When BiAl2Te2 in P-3m1 is calculated with HSE06, the calculated energy gap is 0.23 eV. When Ca3TlO in Pm-3m is calculated with r2SCAN, the maximum local magnetic moment is 0.16 Bohr magnetons, the μ0M is 0.05 T, the magnitude of the spin polarization at the Fermi level is 7 % and the energy gain of the FM state over the most stable alternative spin configuration is 19 meV per magnetic atom. When In2O2(C4O4) in C2/m is calculated with r²SCAN+rVV10 (remark: without LO-TO splitting), the maximum zone-center phonon frequency (no LO-TO splitting) is 1836 cm^-1. When thallous chloroplatinate (Tl2PtCl6) in Fm-3m, #225 is calculated with r²SCAN+rVV10 with independent particles and r²SCAN+rVV10's gap, the high-frequency dielectric constant ε∞ in the independent-particle approximation is 5.18 and the spread in the absorption edge across light polarizations is 0.00 eV. When CsPt3Pb4 in R-3m, #166 is calculated with r²SCAN, from the Fermi surface, the average Drude plasma frequency is 2.74 eV. When Rb2K(TeO3)F in Cm, #8 is calculated with HSE06, the calculated energy gap is 5.24 eV. We ran HSE06 on CsAg3Se2 in C2/m, #12 and found that its calculated energy gap is 0.98 eV. When Sn2Sb2Te5 in P-3m1 is calculated with r²SCAN+rVV10, the crystal density is 6.39 g/cm3, the E_hull (compound itself excluded from the hull) is 1 meV per atom and the cohesive energy of the solid is 2.98 eV/atom. We ran PBEsol, for the best-conducting or the mean polarisation on NaPtB in Pbam, #55 (wavelength: 633, thickness: 10) and found that its lowest plasmon excitation energy (polarization-averaged or polarized along the best-conducting direction) is 1.70 eV. When LaGeI in R-3m, #166 is calculated with rev-vdW-DF2, the volume per atom is 32.5 Å³ per atom. When Hf3NbC4 in Pm-3m, #221 is calculated with r2SCAN, the calculated energy gap is 0.00 eV. We ran r²SCAN+rVV10 on XeIBr in P2_1/c, #14 and found that its crystal density is 4.01 g/cm3, its E_hull (compound itself excluded from the hull) is 23 meV per atom and its cohesive energy of the solid is 1.06 eV/atom. We ran r2SCAN on HgTl3 in Pm-3m, #221 and found that its formation energy per atom is 0.03 eV/atom. We ran r²SCAN+rVV10 on aluminium triiodide (AlI3) in P2_1/c, #14 and found that its electric field gradient Vzz at the I site is 52.29 10²¹ V/m², its iodine quadrupole asymmetry parameter is 0.02 and its ¹²⁷I NQR frequency ν2 (±3/2 ↔ ±5/2) is 260.9 MHz. When LiGaTeCl2 in Pmn2_1, #31 is calculated with HSE06, the calculated minimum direct band gap is 3.42 eV. When AgSb2Se3Cl in C2/m, #12 is calculated with r²SCAN, of the electrons alone, at long wavelengths, the birefringence is 1.056 and the real part of the refractive index is 3.610.